Ag2Au2Br3Cl5 [P1]
functional: r2SCAN+D3(BJ)
cell volume per atom: 25.6 Å³ per atom

MnFePtAl [#216]
functional: MACE-MPA-0 (machine-learned potential)
cell volume per atom: 13.5 Å³ per atom